Calculated properties

* Nb3CN2 (No. 36), point defect N_{C}[0], 24-atom cell: optB88-vdW average DOS within approximately ±0.4 eV of the Fermi level 0.328 states/eV per atom
* HfPt3Pd4 (Immm), (100) surface, 9.8 Å film: r2SCAN+D3(BJ) specific surface energy 2.50 J m-2
* RhNiCu2 (No. 166), (11-20) slab, 5.1 Å film: GGA-PBEsol workfunction 4.65 eV
* Sn3Se4 (No. 166): HSE (remark: doubtful: it includes the strain energy of another functional's geometry) E_f -0.35 eV atom⁻¹
* SrMgAl4 (No. 191), (10-10) slab, 16.1 Å film: r²SCAN average nearest-neighbor distance 2.816 angstrom, separation of the film's two opposite outermost atomic planes 14.42 angstrom, shortest interatomic contact 2.608 angstrom
* NbW4Mo (No. 38): r²SCAN average DOS within approximately ±0.4 eV of the Fermi level 0.403 states/eV per atom
* HfFeRhAl (No. 216), (110) slab, 4.3 Å film: r²SCAN magnetic moment per atom 0.41 μB/atom
* Sc2Au6In (No. 12), (010) slab, 15.0 Å film: r²SCAN workfunction 4.55 eV